First-principles data

HSE06 + a hydrogenic model with r²SCAN's band mass predicts that K_{Ge} in alpha-GeTe (R3m, #160) (remark: spin-orbit coupling matters here, and is left out; this method missed its lab check) has a transition level above valence band (0/-1) of 0.00 eV and a transition level below conduction band (0/-1) of 0.73 eV.
DD-RSH-CAM gives Rh_{Si} in sinoite (Si2ON2) (remark: less sure for a partly filled d or f shell; the host's gap may be too wide) a transition level above valence band (-2/-3) of 6.57 eV, a transition level below conduction band (-2/-3) of 1.54 eV, a transition level above valence band (-3/-4) of 7.14 eV and a transition level below conduction band (-3/-4) of 0.97 eV.
rev-vdW-DF2 gives Sn-doped puckered SnSe monolayer, Sn on the Se sublattice, free-standing (remark: one charge is never the lowest in HSE06 (negative U); such values missed their lab check) a transition level above valence band (+1/0) of 0.13 eV, a transition level below conduction band (+1/0) of 0.88 eV and a transition level relative to the vacuum level (+1/0) of -4.40 eV.
r²SCAN with HSE06 band edges + a hydrogenic model with r²SCAN's band mass gives As_{i} in rutile GeO2 (remark: a lower state may be missing; the host's gap may be too narrow) a transition level above valence band (+1/0) of 3.73 eV and a transition level below conduction band (+1/0) of 0.02 eV.
DFT-HSE06 predicts that interstitial Au in α-quartz SiO2 (P3221) (net spin 1 μB at charge 0 and 0 μB at charge -1, in a metastable form at charge 0) (remark: one charge is never the lowest (negative U)) has a transition level above valence band (0/-1) of 3.20 eV and a transition level below conduction band (0/-1) of 4.62 eV.
DD-RSH-CAM + a hydrogenic model with r²SCAN's band mass gives F_{i} in 2H-WSe2 (remark: a lower state may be missing; this method missed its lab check) a transition level above valence band (0/-1) of 0.09 eV and a transition level below conduction band (0/-1) of 1.42 eV.
DD-r²SCAN gives Os_{Ga} in InGaZnO4 (P2/m, #10) (ordered cations, spin moment of 1 μB in the +2 charge state and 0 μB in the +1 charge state) (remark: the spin is unsure) a transition level above valence band (+2/+1) of 2.50 eV and a transition level below conduction band (+2/+1) of 1.58 eV.
DFT-HSE06 predicts that H_{i} in β-Si3N4 (spin-polarized, total moment 1 μB at charge state 0 and 0 μB at charge state -1, not the lowest-energy structure but a metastable one at charge state -1) (remark: one charge is never the lowest (negative U)) has a transition level above valence band (0/-1) of 2.80 eV and a transition level below conduction band (0/-1) of 2.97 eV.
DD-RSH-CAM predicts that interstitial Co in wurtzite BeO (P63mc) (remark: a lower state may be missing; less sure for a partly filled d or f shell; a charge may not be stable; the host's gap may be too wide; this method missed its lab check) has a transition level above valence band (0/-1) of 9.70 eV, a transition level below conduction band (0/-1) of 1.97 eV, a transition level above valence band (-1/-2) of 9.80 eV and a transition level below conduction band (-1/-2) of 1.87 eV.
r²SCAN with HSE06 band edges gives W_{Zr} in HfZrO4 (P21, #4) (ordered alloy) (remark: spin-orbit coupling matters here, and is left out; less sure for a partly filled d or f shell; the carriers may be the host's own; a charge may not be stable; the host's gap may be too narrow) a transition level above valence band (-3/-4) of 5.35 eV and a transition level below conduction band (-3/-4) of 0.36 eV.
G0W0 from r²SCAN + r²SCAN relaxation energies predicts that Au_{i} in monoclinic HfO2 (P21/c, #14) (remark: a lower state may be missing; spin-orbit coupling matters here, and is left out; less sure for a partly filled d or f shell; the carriers may be the host's own; a charge may not be stable; the host's gap may be too narrow; not converged with the cell's size; not checked against measurements) has a transition level above valence band (+2/+1) of 2.01 eV.
r²SCAN with HSE06 band edges gives Ru_{Zr} in ZrO2 (Pca21, #29) (remark: less sure for a partly filled d or f shell; the carriers may be the host's own; a charge may not be stable; the host's gap may be too narrow) a transition level above valence band (+3/+2) of 0.52 eV and a transition level below conduction band (+3/+2) of 4.98 eV.
r²SCAN with HSE06 band edges predicts that Cu_{Y} in YAl3N4 (Cm, #8) (ordered alloy) (remark: not converged with the cell's size; less sure for a partly filled d or f shell; an unsure finite-size correction; the host's gap may be too narrow; this method missed its lab check) has a transition level above valence band (+4/+2) of 0.58 eV and a transition level below conduction band (+4/+2) of 3.12 eV.
DD-RSH-CAM gives Al_{Ge} in Ge4Se3S (P-1, #2) (ordered alloy, 2i site coordinated by 1 S and 2 Se, mean distance 2.53 Å) (remark: a charge may not be stable; this method missed its lab check) a transition level above valence band (+1/0) of 0.66 eV, a transition level below conduction band (+1/0) of 0.75 eV, a transition level above valence band (0/-1) of 0.70 eV and a transition level below conduction band (0/-1) of 0.72 eV.
G0W0 from r²SCAN + r²SCAN+rVV10 relaxation energies gives Cl on S's site in 2H-WS2 (P63/mmc) (remark: not converged with the cell's size; not checked against measurements) a transition level above valence band (+1/0) of 1.12 eV.
r²SCAN with HSE06 band edges gives Fe on Ga's site in alpha-Ga2O3 (R-3c) (remark: less sure for a partly filled d or f shell; the host's gap may be too narrow; this method missed its lab check) a transition level above valence band (0/-1) of 4.19 eV and a transition level below conduction band (0/-1) of 0.45 eV. As measured, Ga2O3 (β, C2/m) has a defect level below the conduction band of 0.8 eV (for Fe, deep acceptor, mainly on octahedral Ga(II) site) and a defect level below the conduction band of 0.8 eV (single crystal, for Fe, acceptor, Fe on Ga site, E2 electron trap, approximate).
DD-RSH-CAM gives Zn_{In} in wurtzite InN (remark: an unsure finite-size correction; this method missed its lab check) a transition level above valence band (0/-1) of 0.53 eV and a transition level below conduction band (0/-1) of 0.15 eV.
HISS gives Rh_{Ge} in alpha-Ge (total magnetic moment 0 μB for q = +1 and 1 μB for q = 0) (remark: this method missed its lab check) a transition level above valence band (+1/0) of 0.35 eV and a transition level below conduction band (+1/0) of 0.71 eV.
r²SCAN with HSE06 band edges gives Ta_{Y} in C-type Y2O3 (Wyckoff position 24d, coordinated by 6 O at an average distance of 2.28 Å) (remark: spin-orbit coupling matters here, and is left out; less sure for a partly filled d or f shell; the host's gap may be too narrow) a transition level above valence band (+2/0) of 4.62 eV and a transition level below conduction band (+2/0) of 1.03 eV.
DD-RSH-CAM gives B_{i} in rutile MgF2 (remark: a lower state may be missing; the host's gap may be too wide; this method missed its lab check) a transition level above valence band (-1/-2) of 13.13 eV, a transition level below conduction band (-1/-2) of 1.07 eV, a transition level above valence band (-2/-3) of 13.64 eV and a transition level below conduction band (-2/-3) of 0.57 eV.
DFT-HSE06 gives Al_{i} in Bi3SbTe6 (R-3m, #166) (ordered alloy) (remark: a lower state may be missing; spin-orbit coupling matters here, and is left out; this method missed its lab check) a transition level above valence band (+3/+1) of 0.35 eV and a transition level below conduction band (+3/+1) of 0.33 eV.
DFT-r2SCAN gives Cu on Si's site in 4H-SiC (P63mc) (in its lowest form at each charge) (remark: not checked against measurements) a transition level above valence band (0/-1) of 0.97 eV, a pressure coefficient of the transition level's height above the valence band (0/-1) of 3 meV/GPa and a pressure coefficient of the transition level's depth below the conduction band (0/-1) of 0 meV/GPa.
DD-r²SCAN gives Ni on Si's site in zinc-blende SiGe (F-43m) (an ordered alloy, net spin 2 μB at charge 0 and 1 μB at charge -1) (remark: the same atoms are lower as another defect; the spin is unsure) a transition level above valence band (0/-1) of 0.45 eV and a transition level below conduction band (0/-1) of 0.64 eV.
r²SCAN+rVV10 with HSE06 band edges gives interstitial Cr in 3R-MoS2 (R3m) (remark: a lower state may be missing; less sure for a partly filled d or f shell; a charge may not be stable) a transition level above valence band (+2/+1) of 0.24 eV and a transition level below conduction band (+2/+1) of 1.19 eV.
DFT-HSE06 gives V_{O} in hexagonal La2O3 (O site with 4 La ligands, mean bond length 2.39 Å, net spin moment 1 μB when the charge is -1 and 2 μB when it is -2, metastable geometry at charge -1) (remark: one charge is never the lowest (negative U); the spin is unsure) a transition level above valence band (-1/-2) of 4.80 eV and a transition level below conduction band (-1/-2) of 0.44 eV.
G0W0 from r²SCAN + r²SCAN+rVV10 relaxation energies predicts that Sb_{Zn} in cubic ZnTe (remark: spin-orbit coupling matters here, and is left out; not converged with the cell's size; not checked against measurements) has a transition level above valence band (+1/0) of 1.51 eV and a transition level above valence band (0/-1) of 1.82 eV.
DFT-r2SCAN gives the V_{C}–V_{C} pair in cubic diamond (C) (lowest-energy configuration for each charge state) (remark: the spin is unsure) a transition level above valence band (-1/-2) of 2.61 eV, a pressure coefficient of the transition level's height above the valence band (-1/-2) of 1 meV/GPa and a pressure coefficient of the transition level's depth below the conduction band (-1/-2) of 4 meV/GPa.
DD-RSH-CAM gives Cl_{Sb} in AlSb (F-43m, #216) (remark: spin-orbit coupling matters here, and is left out) a transition level above valence band (+2/0) of 0.72 eV and a transition level below conduction band (+2/0) of 1.07 eV.
DD-PBE0 on r²SCAN geometries predicts that a single interstitial Ni atom in a-Al2O3 (lowest-energy site per supercell, averaged over supercells) (remark: not checked against measurements; a learned potential made the glass) has a transition level above valence band (+1/-1) of 5.73 eV.
dielectric-dependent range-separated hybrid r²SCAN gives interstitial Fe inside the layer in free-standing monolayer 2H-MoTe2 (remark: the defect holds the carrier little better than the perfect sheet does; such values missed their lab check) a transition level above valence band (-1/-2) of 2.34 eV, a transition level below conduction band (-1/-2) of -0.44 eV and a transition level relative to the vacuum level (-1/-2) of -3.06 eV.
DD-r²SCAN gives Ti_{Ga} in wurtzite GaN (total magnetic moment 0 μB for q = +1 and 1 μB for q = 0) a transition level above valence band (+1/0) of 3.14 eV and a transition level below conduction band (+1/0) of 0.55 eV.
DD-PBE0 on r²SCAN geometries predicts that an interstitial Ca atom in hydrogenated amorphous carbon (a-C:H) containing 36 at.% H (lowest-energy site per supercell, averaged over supercells) (remark: not checked against measurements; the glass is a bond-switching model; charge or spin leaves the guest in some cells) has a transition level above valence band (+2/+1) of 0.86 eV.